{"formula": "B2H6 adsorbed on unsupported graphene", "case": "coverage 0.77 per nm², intact", "xc": "r²SCAN+rVV10", "shortest non-bonded adsorbate H to surface C distance [Å]": 2.77, "largest change in B-H bond length on adsorption [Å]": 0.004}
{"formula": "Hf(NEtMe)4 adsorbed on amorphous SiO2 with 2.1 OSiMe3 and 2.1 OH per nm²", "case": "coverage 0.69 per nm², intact", "xc": "r²SCAN+rVV10", "remark": "one small patch, and a learned potential made the glass; the surface is metastable, as it has a lower form", "shortest non-bonded adsorbate H to surface C distance [Å]": 2.65}